HfSn$_{2}$S$_{5}$Se (P3m1), neutral Hf interstitial (Hf$_{\mathrm{i}}$), 36-atom cell, chemical potentials of the pure elements by PBE+D3(BJ) (remark: doubtful) → ΔE$_{f}$ -2.11 eV
Mg3CdF8 (P2/m), neutral F vacancy (site 4 of 4), 24-atom cell, from the pure elements by PBE+D3(BJ) → ΔE$_{f}$ 6.42 eV
ZrTiSe$_{2}$Te$_{2}$, neutral vacant Se site (VSe) (next to 1 Ti and 2 Zr) in a sheet, 36-atom cell, chemical potentials of the pure elements by DFT-LDA (remark: doubtful: it includes the strain energy of another functional's geometry) → ΔE$_{f}$ 2.97 eV
BiSbSeTe$_{2}$ (P1), neutral Se interstitial (Se$_{\mathrm{i}}$), 30-atom cell, chemical potentials of the pure elements by PET-OMAD-S+D3(BJ) (machine-learned potential) → ΔE$_{f}$ 1.46 eV
Ni3Zn2O8 (P63mc), neutral Zn vacancy (4-fold site), 26-atom cell, from the pure elements by r2SCAN meta-GGA → ΔE$_{f}$ 5.53 eV
zinc-blende GaP (F-43m), neutral P vacancy, 32-atom cell, Ga-rich by PBE+D3(BJ) (remark: doubtful: it includes the strain energy of another functional's geometry) → ΔE$_{f}$ 2.78 eV
SrAl$_{2}$Si$_{2}$ (P-3m1), neutral Sr interstitial (Sr$_{\mathrm{i}}$), 45-atom cell, chemical potentials of the pure elements by PBE+D4 (remark: doubtful: it includes the strain energy of another functional's geometry) → ΔE$_{f}$ 1.39 eV
Zn$_{4}$Si$_{3}$GeN$_{8}$ (P1), neutral vacant Si site (VSi) (site 2 of 3), 32-atom cell, chemical potentials of the pure elements by GGA-PBEsol (remark: doubtful) → ΔE$_{f}$ 11.47 eV
pyrite-type RuO$_{2}$, neutral vacant O site (VO), O-rich environment, 24 atoms per supercell by MACE-MPA-0 (machine-learned potential) → ΔE$_{f}$ 3.05 eV
ZrTiO4 (I-4m2), neutral Ti vacancy, 30-atom cell, from the pure elements by DFT-LDA (remark: doubtful: it includes the strain energy of another functional's geometry) → ΔE$_{f}$ 16.00 eV
C14 HfAl2 (P63/mmc), neutral Hf vacancy, 36-atom cell, Hf-rich by r2SCAN meta-GGA → ΔE$_{f}$ 3.09 eV
HfS$_{2}$, neutral S antisite on the Hf site (SHf) in a sheet, Hf-rich environment, 36 atoms per supercell by GGA-PBEsol → ΔE$_{f}$ 6.51 eV
ordered Cd$_{0.5}$Hg$_{0.5}$Se (P1), neutral vacant Se site (VSe) (site 4 of 6), 24-atom cell, chemical potentials of the pure elements by GGA-PBEsol → ΔE$_{f}$ 1.70 eV
MgZn$_{3}$S$_{2}$Se$_{2}$ (Amm2), neutral Se antisite on the Mg site (SeMg), 32-atom cell, chemical potentials of the pure elements by GGA-PBEsol → ΔE$_{f}$ 4.25 eV
ZrTa$_{2}$C$_{3}$ (Pmmn), neutral vacant Ta site (VTa) (site 1 of 2), 24-atom cell, chemical potentials of the pure elements by PET-OMat-S (machine-learned potential) → ΔE$_{f}$ 5.32 eV
Al$_{4}$HfZrC$_{5}$ (R3m), neutral vacant C site (VC) (site 1 of 5), 33-atom cell, chemical potentials of the pure elements by GGA-PBE → ΔE$_{f}$ 0.82 eV